Formula, Space group, Case, Theory, Remark, Result
"La,Al-codoped m-Hf0.5Zr0.5O2 (P21/c), 3.12% La and 3.12% Al per cation site, compensating V_O on 1.56% of O sites", -, "fully relaxed Hf15Zr15LaAlO63 supercell, one special quasi-random structure", r2SCAN+rVV10, -, mean Bader charge of La 2.13 e; mean Bader charge of Hf 2.72 e; mean Bader charge of Zr 2.68 e; mean Bader charge of Al 2.60 e; mean Bader charge of O -1.36 e
aqueous reaction H2O + H16Si10 (SMILES [SiH2]1[SiH]2[SiH2][SiH]3[SiH2][SiH]1[SiH2][SiH]([SiH2]2)[SiH2]3) → H18OSi10 (SMILES O[SiH]1[SiH2][SiH]2[SiH2][SiH]([SiH3])[SiH2][SiH]([SiH2]1)[SiH2]2), -, "purely implicit solvation in pure water, undissociated molecules at 1 M", PBE0-D3(BJ)/SMD//B3LYP-D4, checked against only a few measurements, Gibbs energy of reaction at 25 °C -3.4 kJ/mol
Ir, Fm-3m, "C atoms dispersed at random in the lattice interstices, 5.8 defects per 100 lattice sites", r2SCAN on PBEsol geometries, -, density of states at the Fermi level 0.91 states/(eV atom)
Al3V, I4/mmm, "chemical (antisite) disorder, D0₂₂ long-range order S = 0.75, where S = 1 is the ordered compound and S = 0 the random solid solution", GGA-PBEsol, "run without spin, though such a defect may be magnetic", density of states at the Fermi level 0.48 states/(eV atom); energy above the perfect crystal 0.111 eV/atom